- PI2⁺ + O + 2e⁻ channel in electron ionization of gaseous POI2: PBE0-D3(BJ)//ωB97X-D3(BJ) (remark: not checked against measurements) E_th (thermochemical, 0 K) 12.96 eV
- gas-phase dissociative electron attachment e⁻ + SiBr(NMe2)3 → SiBr(NMe2)2⁻ + NMe2: PBE0-D3(BJ)//ωB97X-D3(BJ) (remark: not checked against measurements) E_th (thermochemical, 0 K) 2.30 eV
- gas-phase dissociative electron attachment e⁻ + TiCl3(NEtMe) → TiCl2(NEtMe) + Cl⁻: PBE0-D3(BJ)//ωB97X-D3(BJ) (remark: not checked against measurements) E_th (thermochemical, 0 K) 0.59 eV
- the gas-phase dissociative ionization e⁻ + Rh(OMe) → Rh + OCH3⁺ (rearranged) + 2 e⁻: r2SCAN-D4//ωB97X-D3(BJ) (remark: not checked against measurements; a ground state's spin is unsure; an atom's spin-orbit lowering may be too small) E_th (thermochemical, 0 K) 9.96 eV
- gas-phase DEA reaction CCl3I + e⁻ → CCl2I⁻ + Cl: ωB97M-V//ωB97X-D3(BJ) (remark: not checked against measurements) E_th (thermochemical, 0 K) 0.75 eV
- the gas-phase dissociative electron attachment e⁻ + Mo(NtBu)(NMe2) → Mo(NtBu) + NMe2⁻: r2SCAN-D4//ωB97X-D3(BJ) (remark: not checked against measurements; a ground state's spin is unsure) E_th (thermochemical, 0 K) 3.41 eV
- the gas-phase dissociative electron attachment e⁻ + WF3(NH2) → WF3 + NH2⁻: CCSD(T)//ωB97X-D3(BJ) (remark: not checked against measurements; a ground state's spin is unsure) E_th (thermochemical, 0 K) 3.09 eV
- gas-phase DEA reaction POCl + e⁻ → PCl⁻ + O: CCSD(T)//ωB97X-D3(BJ) (remark: not checked against measurements) E_th (thermochemical, 0 K) 5.35 eV
- gas-phase ion-pair formation e⁻ + SiH2(OMe) → SiH2⁻ + OCH3⁺ (rearranged) + e⁻: CCSD(T)//ωB97X-D3(BJ) (remark: not checked against measurements) E_th (thermochemical, 0 K) 9.80 eV
- gas-phase dissociative electron attachment e⁻ + InMe2(acac) → InMe2 + acac⁻, acac: acetylacetonato: PBE0-D3(BJ)//ωB97X-D3(BJ) (remark: not checked against measurements) E_th (thermochemical, 0 K) 1.29 eV
- the gas-phase dissociative ionization e⁻ + GeCl3(NH2) → GeCl3 + NH2⁺ + 2 e⁻: CCSD(T)//ωB97X-D3(BJ) (remark: not checked against measurements) E_th (thermochemical, 0 K) 14.78 eV
- loss of a neutral Mo atom on electron ionization of gaseous Mo(CO) to leave CO⁺ and 2 free electrons: PBE0-D3(BJ)//ωB97X-D3(BJ) (remark: not checked against measurements) E_th (thermochemical, 0 K) 14.55 eV
- electron-impact dissociative attachment of FeH2 gas forming FeH and H⁻: r2SCAN-D4//ωB97X-D3(BJ) (remark: not checked against measurements) E_th (thermochemical, 0 K) 1.97 eV
- gas-phase dissociative electron attachment e⁻ + Y(vinyl)Cl2 → Y(vinyl)Cl + Cl⁻: ωB97M-V//ωB97X-D3(BJ) (remark: not checked against measurements) E_th (thermochemical, 0 K) 1.83 eV
- gas-phase dissociative electron attachment e⁻ + AlH2(OEt) → AlH(OEt)⁻ + H: ωB97M-V//ωB97X-D3(BJ) (remark: not checked against measurements) E_th (thermochemical, 0 K) 2.42 eV
- gas-phase dissociative ionization e⁻ + Ru(CO)4(NCMe) → Ru(CO)4⁺ + MeCN + 2 e⁻, NCMe: acetonitrile: ωB97M-V//ωB97X-D3(BJ) (remark: not checked against measurements; far from the other functionals) E_th (thermochemical, 0 K) 7.97 eV
- the gas-phase dissociative ionization e⁻ + InMeF2 → InF2⁺ + CH3 + 2 e⁻: r2SCAN-D4//ωB97X-D3(BJ) (remark: not checked against measurements) E_th (thermochemical, 0 K) 11.53 eV
- the gas-phase dissociative ionization e⁻ + ZnF(OH) → ZnF⁺ + OH + 2 e⁻: B2GP-PLYP-D3(BJ)//ωB97X-D3(BJ) (remark: not checked against measurements) E_th (thermochemical, 0 K) 13.53 eV
- gas-phase dissociative ionization e⁻ + VO(OMe) → VO⁺ + OCH3 + 2 e⁻: r2SCAN-D4//ωB97X-D3(BJ) (remark: not checked against measurements) E_th (thermochemical, 0 K) 11.27 eV
- electron-impact dissociative attachment of LaCl2I gas forming LaCl2 and I⁻: PBE0-D3(BJ)//ωB97X-D3(BJ) (remark: not checked against measurements) E_th (thermochemical, 0 K) 0.87 eV
- the gas-phase dissociative ionization e⁻ + Hf(NMe2)3(OiPr) → Hf(NMe2)2(OiPr) + NMe2⁺ + 2 e⁻: r2SCAN-D4//ωB97X-D3(BJ) (remark: not checked against measurements; a ground state's spin is unsure; the ion is taken intact, though it has a lower isomer) E_th (thermochemical, 0 K) 12.43 eV
- gas-phase dissociative electron attachment e⁻ + TaF4(OSiMe3) → TaF4 + OSiMe3⁻: B2GP-PLYP-D3(BJ)//ωB97X-D3(BJ) (remark: not checked against measurements) E_th (thermochemical, 0 K) 2.72 eV
- gas-phase DEA channel V(NH2) + e⁻ → V⁻ + NH2: r2SCAN-D4//ωB97X-D3(BJ) (remark: not checked against measurements) E_th (thermochemical, 0 K) 3.05 eV
- dissociative electron ionisation of an isolated CHFI molecule giving neutral CHI, F⁺ and 2 outgoing electrons: B2GP-PLYP-D3(BJ)//ωB97X-D3(BJ) (remark: not checked against measurements; a ground state's spin is unsure) E_th (thermochemical, 0 K) 22.22 eV